Simulation summary

compound	space group	system	functional	remark	mode-averaged phonon-defect scattering rate at 2 THz with only the interatomic force constants (IFCs) perturbed [ns⁻¹]	mode-averaged phonon-defect scattering rate at 3 THz with only the interatomic force constants (IFCs) perturbed [ns⁻¹]	mode-averaged phonon-defect scattering rate at 4 THz with only the interatomic force constants (IFCs) perturbed [ns⁻¹]	mode-averaged phonon-defect scattering rate at 6 THz with only the interatomic force constants (IFCs) perturbed [ns⁻¹]	mode-averaged phonon-defect scattering rate at 8 THz with only the interatomic force constants (IFCs) perturbed [ns⁻¹]	mode-averaged phonon-defect scattering rate at 12 THz with only the interatomic force constants (IFCs) perturbed [ns⁻¹]
3C-SiC	F-43m	Sn on Si's site, neutral, 1e20 defects/cm³	r2SCAN + T-matrix and Boltzmann transport	this method missed its lab check	0.013	0.084	0.40	5.4	46	22